{"compound": "WTa₇", "space_group": "Cmmm", "system": "-1% axial strain in the [100] direction", "method": "EAM (force field)", "strain energy Es [meV/atom]": 0.826, "uniaxial stress σ (positive in tension) [GPa]": -1.482}
{"compound": "ordered Mg₀.₅Zn₀.₅O", "space_group": "P3m1", "system": "+3% [112̄0] uniaxial strain, lateral dimensions fixed", "method": "rigid-ion Morse (force field)", "strain energy Es [meV/atom]": 6.115, "uniaxial stress σ (positive in tension) [GPa]": 5.396}
{"compound": "InSc₅N₆", "space_group": "P4/mmm", "system": "(001) plane strained biaxially by -2%", "method": "GGA-PBEsol", "strain energy Es [meV/atom]": 13.76, "⟨σ∥⟩ (tension positive) [GPa]": -10.06}
{"compound": "Mn2Ru5RhGa4", "space_group": "Cm", "system": "+2% biaxial strain in the (010) plane", "method": "CHGNet 0.3.0 (machine-learned potential)", "remark": "not the ground state", "strain energy Es [meV/atom]": 4.651, "⟨σ∥⟩ (tension positive) [GPa]": 2.698}
{"compound": "silver indium selenide", "space_group": "P4₂/m", "system": "-1% axial strain in the [100] direction", "method": "r²SCAN", "strain energy Es [meV/atom]": 0.135, "uniaxial stress σ (positive in tension) [GPa]": -0.097}
{"compound": "β-As2Te3", "space_group": "R-3m", "system": "+2.25% biaxial strain in the (0001) plane, other dimensions held", "method": "r²SCAN+D3(BJ)", "strain energy Es [meV/atom]": 9.971, "⟨σ∥⟩ (tension positive) [GPa]": 2.445}
{"compound": "hcp Ru", "space_group": "P63/mmc", "system": "-1.6% biaxial strain in the (0001) plane", "method": "SCAN", "remark": "doubtful", "strain energy Es [meV/atom]": 16.30}
{"compound": "Sc₄SbTe₄", "space_group": "C2/m", "system": "-2% axial strain in the [001] direction", "method": "PET-OMAD-S (machine-learned potential)", "strain energy Es [meV/atom]": 1.912, "uniaxial stress σ (positive in tension) [GPa]": -1.149}